PBE predicts that orthorhombic TaNbRu5Ir in Pmm2, No. 25 has a lattice constant a of 3.897 Å, a lattice constant b of 3.900 Å, a lattice constant c of 7.790 Å, a density of 13.62 g/cm³ and a mean distance to the nearest neighbour of 2.749 Å.
PBE gives a sheet of MoReS4 a lattice constant a of 3.143 Å, a lattice constant b of 5.562 Å, a mean distance to the nearest neighbour of 2.397 Å and a height between the outermost atoms of 3.266 Å.
PBEsol gives hexagonal chromium monoantimonide in P63/mmc, No. 194 (under 10 GPa pressure) a lattice constant a of 3.836 Å, a lattice constant c of 5.571 Å, a density of 8.129 g/cm³, a mean distance to the nearest neighbour of 2.616 Å and a shortest distance from Cr to another atom of 2.616 Å. When CrSb (NiAs type, P63/mmc) at ambient pressure is measured, a = 4.127, c = 5.451 Å (298 K). When CrSb (P63/mmc) at ambient pressure is measured, the density is 7.11 g/cm³.
PBEsol predicts that GaAlO3 in R-3 (at 3 GPa) has a lattice constant a of 4.867 Å, a lattice constant c of 13.20 Å, a density of 5.325 g/cm³, a mean distance to the nearest neighbour of 1.875 Å, a shortest distance from O to its first shell of neighbours of 1.867 Å and a longest distance from O to its first shell of neighbours of 2.093 Å.
PBE gives trigonal InGaAlP3 in P3m1, No. 156 (P3m1 ordering, 0% unlike pairs) a lattice constant a of 3.997 Å, a lattice constant c of 19.63 Å, a density of 3.722 g/cm³ and a mean distance to the nearest neighbour of 2.417 Å.
PBE gives hexagonal HfTaN2 in P-6m2, No. 187 a lattice constant a of 3.047 Å, a lattice constant c of 5.582 Å, a density of 14.34 g/cm³ and a mean distance to the nearest neighbour of 2.229 Å.
PBE predicts that trigonal ordered In0.5Al0.5N in P3m1, No. 156 (-3% (0001) biaxial strain) has a lattice constant a of 3.247 Å, a lattice constant c of 16.71 Å, a density of 5.544 g/cm³, a mean distance to the nearest neighbour of 1.979 Å, a shortest distance from Al to its first shell of neighbours of 1.873 Å and a longest distance from Al to its first shell of neighbours of 1.965 Å.
PBEsol gives tetragonal CoNiCu in I4mm, No. 107 (+0.5% [110] uniaxial strain) a lattice constant a of 2.469 Å, a lattice constant c of 10.55 Å, a density of 9.353 g/cm³, a mean distance to the nearest neighbour of 2.426 Å, a shortest distance from Cu to its first shell of neighbours of 2.469 Å and a longest distance from Cu to its first shell of neighbours of 2.521 Å.